Calculated properties

When a free-standing (001) film of 6 cation layers cut from polar orthorhombic (Pca21) Hf0.5Zr0.5O2 (polar axis c, Hf and Zr in alternate planes, with 2 H2O taken up on each face per 26 Å² cell, faces named by its polarization as cut) is calculated with r2SCAN+rVV10 (remark: not checked against measurements; the film left that phase as it relaxed, and what it became depends on the search), the mean bond length of O bound to 3 cations (at the polarization's negative face) is 2.08 Å and the mean Bader charge of O bound to 3 cations (at the polarization's negative face) is -1.29 e.